Simulation summary

With r2SCAN+rVV10, we obtain for a short-circuited Pt(111)/wurtzite AlN(0001)/Pt(111) capacitor (8 cation planes thick, fcc Pt strained to fit the film, abrupt single-domain model, with 1/3 N removed and 1/3 O added for each outermost cation at its top interface, polarized toward the top interface) (remark: not checked against measurements; an electrode reconstructed; an electrode reconstructed in the reference capacitor; includes any change in the interface's reconstruction) an energy of replacing N at the stoichiometric interface, relative to N2 and O2 at 0 K, uncorrected of -3.21 eV per N replaced.